Simulation summary

According to PBE+D3(BJ), monoclinic PtSSe in No. 12 (under uniaxial strain of -1% in the [001] direction) has a strain energy of 0.818 meV/atom and a longitudinal stress in uniaxial tension (+) or compression (−) of -1.431 GPa.

According to GFN1-xTB (tight binding), alpha-Si3N4 ((0001) plane strained biaxially by +3%, remaining dimensions unchanged) has a strain energy of 26.53 meV/atom and an avg. in-plane stress (+ = tension) of 11.80 GPa.

At the DFT (LDA) level, WZ InP (under uniaxial strain of +3.6% in the [0001] direction, other dimensions fixed) shows a strain energy of 13.28 meV/atom and a longitudinal stress in uniaxial tension (+) or compression (−) of 4.621 GPa.

At the PET-OMat-S (machine-learned potential) level, θ-Al2O3 ((001) plane strained biaxially by +4.5%, remaining dimensions unchanged) shows a strain energy of 51.06 meV/atom and an avg. in-plane stress (+ = tension) of 17.41 GPa.

At the CHGNet 0.3.0 (machine-learned potential) level, monoclinic ordered Ga0.5Al0.5Sb in No. 6 (under uniaxial strain of +1.6% in the [010] direction) shows a strain energy of 0.282 meV/atom and a longitudinal stress in uniaxial tension (+) or compression (−) of 0.187 GPa.

According to MACE-MPA-0 (machine-learned potential), tetragonal Mn2FeZnC in No. 123 (under uniaxial strain of +0.8% in the [001] direction) has a strain energy of 0.675 meV/atom and a longitudinal stress in uniaxial tension (+) or compression (−) of 2.340 GPa.

According to DFT-PBE, trigonal Ti3Ta5C4 in No. 156 (under uniaxial strain of -0.5% in the [0001] direction) has a strain energy of 0.350 meV/atom and a longitudinal stress in uniaxial tension (+) or compression (−) of -1.817 GPa.

At the PET-OMat-S (machine-learned potential) level, orthorhombic GaAlBP3 in No. 20 (applied [010]–[001] shear of +4.5%) shows a strain energy of 8.769 meV/atom and a shear stress of 3.606 GPa.